DFT results

Calculations on Zn₃CaSe₄ in R3m with DFT-r2SCAN yield a volume of 25.4 Å³ per atom.